DFT results

HSE06@PBE gives PtSnS3Se (P3m1) a theoretical band gap Eg of 1.20 eV.